Computed values

When tetragonal V₂O₂Se [#139] is calculated with PBEsol, the magnetization M is 0.73 Bohr magnetons per atom.
We ran PBE on LiFeAs [P4/nmm] (spins alternating (110) planes) and found that its magnetization M is 0.00 Bohr magnetons per atom.